Computed values

glassy InGaZnO₄, Ga atom (bonded to 4 O; 2.98 Å from the defect) at interstitial H (charge -1; as H on metal; nearest metals Zn at 1.6 Å, In at 2.0 Å, Zn at 2.5 Å, Zn at 2.5 Å and Ga at 3.0 Å) by r²SCAN (remark: not checked against measurements; a learned potential made the glass; usually not the lowest form at this charge; without the cell's charged background, about 0.2 eV higher per unit of positive charge; with the core hole its sign may differ) → initial-state Ga 1s core-level binding energy shift relative to the Ga average in the defect-free film -0.29 eV, initial-state gallium 1s core-electron binding energy minus that of the same atom without the defect 0.04 eV